gas-phase reaction BCl2(NMe2) → BHCl2 + MeN=CH2 by ωB97M(2)//PBE0-D3(BJ) (remark: not checked against measurements) → single-step enthalpy barrier at 298 K 275.0 kJ/mol